DFT results

crystal & symmetry & case & theory & remark & result \\
\hline
low quartz (silica) & - & Ir interstitial defect (Ir_i), total magnetic moment 0 μB for q = -1 and 1 μB for q = -2, metastable configuration at q = -1 & HSE06 & such barriers missed their lab check, and real ones can be far lower & classical barrier to electron trapping by the defect in charge state -1, from configuration-coordinate curves 0.00 eV; Marcus activation energy for electron capture by the defect in charge state -1 0.01 eV \\
sapphire (alumina) & - & Ir interstitial defect (Ir_i), total magnetic moment 0 μB for q = -1 and 1 μB for q = -2 & DD-r²SCAN & the same atoms are lower as another defect; one vibration describes it poorly; such barriers missed their lab check, and real ones can be far lower & classical barrier to electron trapping by the defect in charge state -1, from configuration-coordinate curves 0.16 eV \\
beta-gallium oxide & - & substitutional As impurity at the O site (As_O), 3-fold Ga-coordinated O site, mean distance 1.87 Å, total magnetic moment 1 μB for q = +2 and 0 μB for q = +1, metastable configuration for q = +2 & HISS & one charge is never the lowest (negative U); from an extrapolated curve; such barriers missed their lab check, and real ones can be far lower & classical barrier to electron trapping by the defect in charge state +2, from configuration-coordinate curves 0.78 eV \\
wurtzite gallium nitride & P6_3mc & pair made of a Ga vacancy and a substitutional Mn impurity at the Ga site (V_Ga–Mn_Ga), total magnetic moment 2 μB for q = -1 and 3 μB for q = -2 & HISS & the spin is unsure; may be a broken-symmetry spin state; from an extrapolated curve; such barriers missed their lab check, and real ones can be far lower & classical barrier to electron trapping by the defect in charge state -1, from configuration-coordinate curves 0.37 eV; classical barrier for hole capture at charge state -2 (configuration-coordinate diagram) 1.00 eV \\
4H-silicon carbide & P6_3mc & interstitial Si (Si_i), total magnetic moment 1 μB for q = +3 and 0 μB for q = +2 & HISS & one charge is never the lowest (negative U); such barriers missed their lab check, and real ones can be far lower & classical barrier for hole capture at charge state +2 (configuration-coordinate diagram) 0.35 eV; Marcus barrier for hole capture in charge state +2 0.39 eV \\
monoclinic hafnium oxide & P2_1/c & Hf vacancy (V_Hf), total magnetic moment 1 μB for q = -1 and 0 μB for q = -2, metastable configuration at q = -2 & HSE06 & one charge is never the lowest (negative U); one vibration describes it poorly; such barriers missed their lab check, and real ones can be far lower & classical barrier to electron trapping by the defect in charge state -1, from configuration-coordinate curves 0.56 eV; Marcus activation energy for electron capture by the defect in charge state -1 0.29 eV \\
IGZO (InGaZnO4) & P2/m & N interstitial defect (N_i), cation-ordered structure, total magnetic moment 1 μB for q = +2 and 2 μB for q = +1, metastable configuration at q = +2 & r2SCAN & one charge is never the lowest (negative U); one charge would lose its carrier to a band; from an extrapolated curve; such barriers missed their lab check, and real ones can be far lower & classical barrier to electron trapping by the defect in charge state +2, from configuration-coordinate curves 0.01 eV; Marcus activation energy for electron capture by the defect in charge state +2 0.03 eV; classical barrier for hole capture at charge state +1 (configuration-coordinate diagram) 0.50 eV; Marcus barrier for hole capture in charge state +1 0.43 eV \\
wurtzite ZnO & P63mc & vacancy of Zn, net spin 2 μB at charge 0 and 1 μB at charge -1 & HSE06 & the carrier changes its orbital on the way; from an extrapolated curve; such barriers missed their lab check, and real ones can be far lower & classical barrier for hole capture at charge state -1 (configuration-coordinate diagram) 0.04 eV \\
β-Si3N4 & P63/m & interstitial Ti, net spin 2 μB at charge 0 and 1 μB at charge -1, in a metastable form at charge -1 & DD-r²SCAN & one charge is never the lowest (negative U); such barriers missed their lab check, and real ones can be far lower & classical barrier to electron trapping by the defect in charge state 0, from configuration-coordinate curves 0.00 eV; Marcus activation energy for electron capture by the defect in charge state 0 0.00 eV \\
monoclinic ZrO2 & P21/c & Te on O's site, on the O site with 4 Zr neighbours at a mean 2.21 Å, net spin 0 μB at charge +6 and 1 μB at charge +5 & HISS & it has rearranged away from the named sites; one charge is never the lowest (negative U); an unsure charge correction; one vibration describes it poorly; such barriers missed their lab check, and real ones can be far lower & classical barrier to electron trapping by the defect in charge state +6, from configuration-coordinate curves 1.59 eV; Marcus activation energy for electron capture by the defect in charge state +6 0.34 eV \\
zinc-blende Si0.5Ge0.5 & - & pair made of a Si vacancy and a substitutional Ga impurity at the Si site (V_Si–Ga_Si), atomically ordered alloy, net magnetization 1 μB/cell (q = 0), 0 μB/cell (q = -1) & HISS & the same atoms are lower as another defect; the spin is unsure; may be a broken-symmetry spin state; one vibration describes it poorly; from an extrapolated curve; such barriers missed their lab check, and real ones can be far lower & classical barrier to electron trapping by the defect in charge state 0, from configuration-coordinate curves 1.65 eV \\
diamond-cubic germanium & - & lattice vacancy (V_Ge), total magnetic moment 0 μB for q = 0 and 1 μB for q = -1 & HISS & the spin is unsure; from an extrapolated curve; such barriers missed their lab check, and real ones can be far lower & classical barrier to electron trapping by the defect in charge state 0, from configuration-coordinate curves 0.83 eV \\